Calculated properties

SrAgGa2Sn (Imm2) by SevenNet-l3i5 (machine-learned potential) -> bulk modulus B_0 48 GPa